First-principles data

r2SCAN+rVV10 run on short-circuited Hf(0001)/Pca2_1-Hf0.5Zr0.5O2(001)/Hf(0001) heterostructure, 8 cation planes thick, ordered alloy, hcp Hf strained to fit the film, abrupt single-domain model, polarization counted from cubic fluorite, at the interface that the polarization points away from (remark: not checked against measurements; the electrode is strained by up to 5.1%) finished: areal density of contacts from the film's Zr to the electrode's Hf = 13.9 per nm², shortest length of contacts from the film's Zr to the electrode's Hf = 3.08 Å, mean length of contacts from the film's Zr to the electrode's Hf = 3.57 Å